Calculated properties

At the HSE06 level, a neutral Mg-on-Zn antisite defect in ZnCd2Mg2Te5 (Cm, No. 8) (40-atom cell) shows a calculated widest gap near the Fermi level of 2.112 eV and a calculated gap between filled and empty levels of 2.112 eV.

According to r2SCAN, the (010) surface of Sc2V2O7 (C2/m) (8.9 Å film) has a magnetic moment of 0.18 μB per atom.

At the r2SCAN level, the CrSrBaO4 (110) surface (P2_1/m, No. 11) (8.0 Å film) shows an ionization energy of 2.64 eV.

At the BLYP level, TaB (Cmcm) shows a density of states within about 0.4 eV of the Fermi level of 0.214 states/eV per atom.

At the r2SCAN level, a neutral Mg-on-Ir antisite in MgYIr4 (F-43m) (24-atom cell, from the pure elements) shows a formation energy of 0.02 eV.

At the LDA level, the TiZrAs (100) surface (I4/mmm, No. 139) (5.6 Å film) shows a density of states within about 0.2 eV of the Fermi level of 1.473 states/eV per atom.

At the HSE06 level, substitutional Au on the Cu site (site 3 of 4) in Cu6ZrHf (Pmm2, No. 25) (1 in 24) shows a density of states within about 0.4 eV of the Fermi level of 0.392 states/eV per atom.

According to HSE06, the (010) surface of InAl3P2As2 (Cm) (10.0 Å film) has a calculated smallest direct gap of 1.919 eV.

According to HSE06, the (100) surface of Pt2Al (Pnma) (10.8 Å film) (remark: doubtful: it includes the strain energy of another functional's geometry) has a surface energy of 2.01 J/m².

According to PBEsol, Ag2HgGeS2Te2 (C2) has a bulk modulus of 46 GPa.

At the r2SCAN+SOC level, the ZnBaO2 (100) surface (Pnma, No. 62) (14.9 Å film) shows a calculated smallest direct gap of 1.903 eV.

According to HSE06, substitutional Hf on the Ca site (next to 12 Al, 3 Ba and 1 Ca) in Al8Ca3Ba (P3m1, No. 156) (1 in 9) (remark: doubtful: it includes the strain energy of another functional's geometry) has a substitution energy of 0.82 eV.

According to BLYP, the NiIr3 (11-20) surface (P-6m2, No. 187) (8.1 Å film) has a density of states within about 0.2 eV of the Fermi level of 1.367 states/eV per atom.

At the PET-OMat-S (machine-learned potential) level, Y6Bi3TeSe2 (C2/m) shows a shear modulus (Hill average) of 30.01 GPa, a Young's modulus (Hill average) of 76.93 GPa, a Poisson's ratio (Hill average) of 0.282, a longitudinal speed of sound in a polycrystal of 3.767 km/s, a transverse speed of sound in a polycrystal of 2.076 km/s and an elastic Debye temperature of 224.9 K.

According to PET-MAD-S 1.6 (machine-learned potential), the BiRu2Sc (110) surface (Fm-3m, No. 225) (6.8 Å film) has a surface energy of 1.61 J/m².

According to LDA, a sheet of TiCl2 (Fmm2) (3 layers) has an ionization energy of 4.42 eV.

In experiments on bulk GeTe (amorphous), the optical gap is 0.5 eV (300 K, photon energy where absorption coefficient is 100 cm-1, optical absorption). According to HSE06, a sheet of GeTe (R-3m) (1 layer) has a calculated band gap of 0.85 eV.

According to BEEF-vdW, the SnMnTl2Cl6 (11-20) surface (R-3, No. 148) (11.1 Å film) (remark: not the ground state) has an electron affinity of 3.94 eV.

At the PBEsol level, Na2TiTeO6 (R3) shows a formation energy of -1.97 eV per atom.

According to WC, Ga2B2P3Sb (P1, No. 1) has a calculated widest gap near the Fermi level of 0.452 eV and a calculated gap between filled and empty levels of 0.452 eV.

At the LDA+U level, neutral H at an interstitial site in MnHgO3 (R-3, No. 148) (30-atom cell) shows a net spin moment of the cell of 1 μB and a largest spin moment on one atom of 3.725 μB.

At the PET-OMat-S (machine-learned potential) level, In4NiPt2 (R-3m, No. 166) shows a volume of 21.0 Å³ per atom.

At the HSE06 level, substitutional In on the Ag site in chalcopyrite GaAgTe2 (1 in 8) (remark: doubtful: it includes the strain energy of another functional's geometry) shows a substitution energy of 1.65 eV.

At the HSE06 level, a neutral Al-on-Mn antisite defect in AlGa4Mn (I4/mcm, No. 140) (24-atom cell, from the pure elements) (remark: doubtful: it includes the strain energy of another functional's geometry) shows a formation energy of 0.47 eV.

According to r2SCAN, Hg3Cd2S2Te3 (R3m, No. 160) has a formation energy of -0.37 eV per atom.

According to r2SCAN, the Ni5Pt6Co (010) surface (Cmmm, No. 65) (5.7 Å film) has a density of states within about 0.2 eV of the Fermi level of 1.108 states/eV per atom, a spin polarisation near the Fermi level of -66.08 % and a largest spin moment on one atom of 2.241 μB.

According to HSE06, a neutral Mg vacancy defect (site 2 of 2) in MgS (Pmmn, No. 59) (72-atom cell) has a calculated widest gap near the Fermi level of 3.110 eV, a net spin moment of the cell of 2 μB and a largest spin moment on one atom of 0.407 μB.

According to r2SCAN, AuPdLaCa (F-43m, No. 216) has a lattice constant a of 7.295 Å, a density of 8.254 g/cm³, a mean distance to the nearest neighbour of 3.159 Å and a shortest distance between two atoms of 3.159 Å.

According to PBEsol+SOC, the AlFe3Y2 (10-10) surface (P6_3/mmc, No. 194) (4.5 Å film) has a magnetic moment of 0.97 μB per atom.

According to r2SCAN+D3(BJ)-ATM, substitutional Sb on the Se site (next to 1 Cd and 3 Hg) in HgCd2SSe2 (P3m1, No. 156) (1 in 8) has a substitution energy of 1.53 eV.

At the HSEsol level, BiScZrLa2Sb (Imm2, No. 44) shows a volume of 28.3 Å³ per atom.

At the r2SCAN level, RuPdF6 (R-3, No. 148) shows a largest spin moment on one atom of 1.400 μB.